optB88-vdW run on Cs2AgBiBr6 [Fm-3m] finished: Poisson's ratio (Hill average) = 0.328, longitudinal speed of sound in a polycrystal = 2.827 km/s, transverse speed of sound in a polycrystal = 1.429 km/s, elastic Debye temperature = 143.1 K